DFT results

PBEsol+SOC gives BiVF6 [R-3, rhombohedral] a magnetization M of 0.2 μB/atom.
PBEsol predicts that ordered Hf0.5Zr0.5Fe2 [F-43m, cubic] (-1% uniaxial strain along [001]) has a magnetization M of 1.0 μB/atom.
WC gives PuIn2 [P6/mmm, hexagonal] (remark: not the ground state) a magnetization M of 1.9 μB/atom.
PBEsol predicts that HfTa2VO8 [C222, orthorhombic] (at 12 GPa) has a magnetization M of 0.2 μB/atom.